DFT results

We ran HSE06@PBE on K4AlTaCl12 (R-3m) (+2.4% biaxial strain in the (10-10) plane, other dimensions held) and found that its computed minimum direct band gap is 2.958 eV. We ran PBE+U on Ni4Sr3BaF16 (Cm) and found that its max. atomic spin moment ms is 1.840 μB. We ran GGA-PBEsol on InTe (F-43m) and found that its density of states within about 0.2 eV of the Fermi energy is 0.839 states/eV per atom, its mean Fermi velocity ⟨vF⟩ is 4.028 10⁵ m/s and its energy relative to the I4/mcm phase is 233.2 meV per atom. When CrN (I4/mmm) (-1.2% biaxial strain in the (001) plane) is calculated with DFT-LDA (remark: doubtful: the average over energy may be far from the value at the Fermi level itself, and can even change the other way), the density of states within about 0.4 eV of the Fermi energy is 0.806 states/eV per atom. When BiPSeTe2 (R3m) is calculated with PBE+D3(BJ) (remark: without LO-TO splitting), the highest optical phonon frequency at Γ is 263 cm^-1. We ran MACE-MPA-0 (machine-learned potential) on ScInCu2O4 (P2/m) and found that its compression modulus is 120 GPa. We ran GGA-PBE on AlLiS2 (P3m1) (on the lattice of LiGaS2) and found that its density of states within about 0.4 eV of the Fermi energy is 0.296 states/eV per atom. When Zn6S2Se3Te (Cm) (-3.6% uniaxial strain along [010], other dimensions held) is calculated with HSE06@PBE, the computed minimum direct band gap is 1.958 eV. When ScSbO3 (R-3) is calculated with MACE-MPA-0 (machine-learned potential) (remark: doubtful: it relaxed to a cell whose proportions differ from the given one's by over 8%), the lowest zone-centre optic mode frequency (negative when imaginary) is 115.6 cm^-1. We ran PET-OMat-S (machine-learned potential) on CoFeSi (P-3m1) (+2.4% biaxial strain in the (0001) plane) and found that its volume per atom is 11.3 Å3/atom. When Ga2NiPt (P4/mmm) is calculated with r²SCAN, the volume per atom is 13.4 Å3/atom. When Al2BN3 (P3m1) is calculated with SCAN, the volume per atom is 8.9 Å3/atom. We ran AM05 on MgCd3O4 (P3m1) (+1% uniaxial strain along [0001], other dimensions held) and found that its strain energy Es is 0.627 meV per atom and its uniaxial stress (tension positive) is 1.488 GPa. We ran DFT-LDA on V3Sb2Se3 (P-62m) (+2.4% uniaxial strain along [0001]) and found that its density of states within about 0.2 eV of the Fermi energy is 0.823 states/eV per atom, its spin polarisation near the Fermi level is 56.57 % and its max. atomic spin moment ms is 1.431 μB. We ran SevenNet-0 (machine-learned potential) on Pb2RuNbO6 (P4/mmm) (remark: without LO-TO splitting) and found that its highest optical phonon frequency at Γ is 618 cm^-1. When TiMg2GeO6 (R3) is calculated with PBEsol+U, the directionally averaged hole effective mass (harmonic mean) is 1.652 m0.